DFT results

When Ti₂TaNbB₈ [#47] (+1.5% equibiaxial strain in (100)) is calculated with DFT-PBEsol, the a-axis length is 3.040 Å, the b-axis length is 5.376 Å, the length of lattice vector c is 6.557 Å, the D_calc is 7.068 g/cm3, the mean NN distance is 1.980 Å and the d_min(Nb–first shell) is 2.441 Å. In the lab, unstrained ZnO (P63mc) shows a density of 5.606 g/cm³ (bulk). In the lab, unstrained ZnO (hexagonal, P63mc) shows a = 3.249, c = 5.205 Å. When wurtzite zinc(II) oxide [#186] (+3% uniaxial deformation along [0001]) is calculated with DFT-PBEsol, the a-axis length is 3.200 Å, the length of lattice vector c is 5.374 Å, the D_calc is 5.670 g/cm3, the mean NN distance is 1.976 Å, the d_min(Zn–first shell) is 1.976 Å and the distance from zinc to the furthest atom in its first coordination sphere is 1.986 Å. When ordered Ta₁.₅Nb₀.₅O₅ [#6] (+1% uniaxial deformation along [010]) is calculated with DFT-PBE, the a-axis length is 3.863 Å, the b-axis length is 3.925 Å, the length of lattice vector c is 13.15 Å, the D_calc is 6.628 g/cm3, the mean NN distance is 1.949 Å and the d_min(Nb–first shell) is 1.894 Å. When HfNb₄N₅ [#87] is calculated with DFT-PBE, the a-axis length is 7.097 Å, the length of lattice vector c is 4.384 Å, the D_calc is 9.328 g/cm3, the mean NN distance is 2.184 Å, the d_min(N–first shell) is 2.183 Å and the distance from nitrogen to the furthest atom in its first coordination sphere is 2.354 Å. We ran DFT (r2SCAN) on Ag2CuSn [Pmn21] (-1.5% biaxial strain in the (001) plane) and found that its a-axis length is 4.572 Å, its b-axis length is 4.933 Å, its length of lattice vector c is 6.075 Å, its D_calc is 9.647 g/cm3, its mean NN distance is 2.808 Å and its d_min(Ag–first shell) is 2.800 Å. Experimentally, PbZrO3 (Pbam) has a density of 8.3 g/cm³. We ran DFT-PBE on lead zirconium oxide [#99] and found that its a-axis length is 4.152 Å, its length of lattice vector c is 4.315 Å, its D_calc is 7.734 g/cm3, its mean NN distance is 2.141 Å and its d_min(Pb–any atom) is 2.566 Å. Experiment gives LaCoO3 (R-3c) a density of 7280 kg/m³ (298 K, from lattice constants). We ran DFT-PBE on LaCoO3 [Imma] (spins ferromagnetic) and found that its a-axis length is 5.407 Å, its b-axis length is 7.714 Å, its length of lattice vector c is 5.501 Å, its D_calc is 7.117 g/cm3 and its mean NN distance is 2.044 Å. When Ru2GeSi [P4/mmm] is calculated with DFT-PBEsol, the a-axis length is 2.951 Å, the length of lattice vector c is 5.935 Å, the D_calc is 9.729 g/cm3 and the mean NN distance is 2.546 Å.